Computed values

Within transition-state theory on r2SCAN+rVV10, the etch step H2O2(g) → H2O (near the surface, with no covalent bond to it) + O (on the site's own Si and its neighbour Si), with the surface's Si-Si (the named bond) parted (the first reaction of H2O2 near the Si-Si dimer bond of (*O)(*Si)(*SiH)SiH; O inserted in one of its back bonds) on Si(100)-(2×1), with one H on each dimer atom (1.18 nm² cell) (remark: this method missed its lab check on barriers; another bond may react more easily) is found to have a base-10 logarithm of the forward rate per unoccupied site in s⁻¹, from the gas at 1 Torr, 25 °C of -0.8, a base-10 logarithm of the forward rate per unoccupied site in s⁻¹, from the gas at 1 Torr, 250 °C of 0.5, a base-10 logarithm of the forward rate per unoccupied site in s⁻¹, from the gas at 1 Torr, 600 °C of 1.4, a log10 k (k in s⁻¹) at 25 °C, starting from the adsorbed state of 4.2, a log10 k (k in s⁻¹) at 250 °C, starting from the adsorbed state of 7.6 and a log10 k (k in s⁻¹) at 600 °C, starting from the adsorbed state of 9.5. The etch step (*O)2SiF2 + PF3(g) → (*O)SiF3 + *OPF2 (PF3 breaking the Si-O back bond; once the site has reacted with 1 HF) on amorphous SiO<sub>2</sub> with a surface OH concentration of 4.1 × 10¹⁴ cm⁻² (Si site, starting coordination 2 F (1.57, 1.58 Å) + 2 O (1.60, 1.61 Å), rupture of the 1.61 Å bond, lateral cell area 1.45 nm²) was studied in transition-state theory on rev-vdW-DF2//r2SCAN+rVV10 (remark: r2SCAN+rVV10 missed its lab check on barriers; one patch of a glass that a learned potential made; one site of one small amorphous model; the surface is metastable, as it has a lower form), where its log10 of the forward rate per vacant site (s⁻¹) from the gas at a reactant partial pressure of 1 Torr and 25 °C equals -23.2, its log10 of the forward rate per vacant site (s⁻¹) from the gas at a reactant partial pressure of 1 Torr and 250 °C equals -13.0, its log10 of the forward rate per vacant site (s⁻¹) from the gas at a reactant partial pressure of 1 Torr and 600 °C equals -7.3, its log₁₀ of the surface reaction rate constant k (s⁻¹) from the adsorbed state at 25 °C equals -20.5, its log₁₀ of the surface reaction rate constant k (s⁻¹) from the adsorbed state at 250 °C equals -6.9 and its log₁₀ of the surface reaction rate constant k (s⁻¹) from the adsorbed state at 600 °C equals 0.3.